Simulation summary

## A15 triniobium tin [Pm-3n], +2% biaxial strain in the (001) plane
r²SCAN results
density of states within about 0.2 eV of the Fermi level: 1.153 states/eV per atom
mean in-plane stress, positive in tension: 4.702 GPa

## NbWCd₂N₄ [#187]
GGA-PBEsol results
density of states within about 0.2 eV of the Fermi level: 0.349 states/eV per atom

## fluorine [I4/mmm]
r2SCAN+rVV10 results
density of states within about 0.2 eV of the Fermi level: 0.531 states/eV per atom
mean Fermi velocity: 7.003 10⁵ m/s

## Ti$_{2}$CSn MAX phase [P6$_{3}$/mmc]
r2SCAN+SOC results
density of states within about 0.2 eV of the Fermi level: 0.443 states/eV per atom

## Co$_{3}$Al [P4/mmm]
DFT-LDA results
density of states within about 0.2 eV of the Fermi level: 1.347 states/eV per atom
spin polarisation near the Fermi level: -63.83 %
largest spin moment on one atom: 1.528 μB

## Ag$_{2}$CuAl$_{4}$ [R3m], -3% biaxial strain in the (0001) plane, other dimensions held
TASK results
remark: doubtful
density of states within about 0.2 eV of the Fermi level: 0.240 states/eV per atom

## Ru$_{6}$Co [R-3m], at 1.5 GPa
GGA-PBEsol results
density of states within about 0.2 eV of the Fermi level: 1.423 states/eV per atom
spin polarisation near the Fermi level: 8.50 %
largest spin moment on one atom: 0.691 μB

## Nb4Ge3 [I4/mmm]
GGA-PBEsol results
density of states within about 0.2 eV of the Fermi level: 0.583 states/eV per atom

## Ru2AgNiAl4 [P4mm]
WC results
density of states within about 0.2 eV of the Fermi level: 0.506 states/eV per atom

## Ti$_{4}$PbSb [P-6m2]
mBEEF results
density of states within about 0.2 eV of the Fermi level: 1.053 states/eV per atom

## CdMoN2 [P63mc], -1.5% uniaxial strain along [0001]
HSE results
density of states within about 0.2 eV of the Fermi level: 0.081 states/eV per atom

## Sc$_{4}$InGaN$_{2}$ [P-6m2]
BEEF-vdW results
density of states within about 0.2 eV of the Fermi level: 0.548 states/eV per atom

## V$_{4}$Mn [R-3m], on the lattice of V4W
EV93 results
density of states within about 0.2 eV of the Fermi level: 1.294 states/eV per atom

## CuCo$_{2}$Sn$_{2}$ [Pmma], +1.6% biaxial strain in the (100) plane
optB88-vdW results
density of states within about 0.2 eV of the Fermi level: 0.707 states/eV per atom
spin polarisation near the Fermi level: -19.61 %
largest spin moment on one atom: 0.340 μB

## Nb$_{8}$Ta [I4/mmm], on the lattice of V8Ta
GGA-PBEsol results
density of states within about 0.2 eV of the Fermi level: 1.039 states/eV per atom

## Ba$_{2}$SnIn [Cm]
HSE results
density of states within about 0.2 eV of the Fermi level: 0.558 states/eV per atom
mean Fermi velocity: 4.359 10⁵ m/s

## HfCuSn [P6$_{3}$mc]
GGA-PBEsol results
remark: doubtful: the k-mesh, or the interpolation on it, may be too coarse
density of states within about 0.2 eV of the Fermi level: 0.379 states/eV per atom

## Ni$_{5}$Ge [C2/m]
r²SCAN results
density of states within about 0.2 eV of the Fermi level: 0.948 states/eV per atom
spin polarisation near the Fermi level: -54.39 %
largest spin moment on one atom: 0.448 μB

## Pb$_{2}$ZnSnTe$_{4}$ [P4/mmm], at 1 GPa
GGA-PBEsol results
density of states within about 0.2 eV of the Fermi level: 0.230 states/eV per atom

## cubic BaNbO$_{3}$
vdW-DF3-opt2 results
density of states within about 0.2 eV of the Fermi level: 0.255 states/eV per atom

## LuNiGa$_{5}$ [P4/mmm], +3% biaxial strain in the (001) plane
HSE results
density of states within about 0.2 eV of the Fermi level: 0.338 states/eV per atom
energy relative to the unstrained cell: 16.28 meV/atom
mean in-plane stress, positive in tension: 4.812 GPa

## FeCo4Cu3 [Pmmm], +3% biaxial strain in the (100) plane
r²SCAN results
density of states within about 0.2 eV of the Fermi level: 0.547 states/eV per atom
spin polarisation near the Fermi level: -56.64 %
largest spin moment on one atom: 3.136 μB

## Ta$_{2}$Ti$_{2}$BiSb [I4mm]
TPSS results
density of states within about 0.2 eV of the Fermi level: 0.616 states/eV per atom

## In$_{5}$BiSe$_{4}$ [Immm]
GGA-PBEsol results
density of states within about 0.2 eV of the Fermi level: 0.405 states/eV per atom
shear modulus (Hill average): 18.10 GPa
Young's modulus (Hill average): 48.80 GPa
Poisson's ratio (Hill average): 0.348
longitudinal speed of sound in a polycrystal: 3.308 km/s
transverse speed of sound in a polycrystal: 1.595 km/s

## In$_{2}$Fe$_{2}$STe$_{3}$ [P3m1]
vdW-DF-cx results
density of states within about 0.2 eV of the Fermi level: 0.520 states/eV per atom
spin polarisation near the Fermi level: 6.54 %
largest spin moment on one atom: 2.479 μB

## Ag$_{2}$CuBi$_{3}$ [P3m1]
GGA-PBEsol results
density of states within about 0.2 eV of the Fermi level: 0.348 states/eV per atom

## platinum monogermanide [P6$_{3}$/mmc]
HSE results
density of states within about 0.2 eV of the Fermi level: 0.311 states/eV per atom
mean Fermi velocity: 10.92 10⁵ m/s

## Ni$_{3}$Te$_{4}$ [R-3m], at 15 GPa
HSE results
density of states within about 0.2 eV of the Fermi level: 0.491 states/eV per atom

## Hf$_{2}$TiW$_{3}$C$_{2}$ [P3m1], +1.5% biaxial strain in the (0001) plane
SCAN results
density of states within about 0.2 eV of the Fermi level: 0.913 states/eV per atom

## TaNbW$_{2}$ [Pmmm], +1.5% biaxial strain in the (001) plane
SG4 results
density of states within about 0.2 eV of the Fermi level: 0.703 states/eV per atom
mean Fermi velocity: 6.611 10⁵ m/s
energy relative to the unstrained cell: 6.536 meV/atom
mean in-plane stress, positive in tension: 4.461 GPa

## Ti4CuAl [P4/mmm], +0.75% biaxial strain in the (110) plane
r²SCAN results
density of states within about 0.2 eV of the Fermi level: 0.829 states/eV per atom
energy relative to the unstrained cell: 0.948 meV/atom
mean in-plane stress, positive in tension: 1.306 GPa

## Al$_{2}$B$_{2}$N$_{3}$As [R3m]
r²SCAN results
density of states within about 0.2 eV of the Fermi level: 0.062 states/eV per atom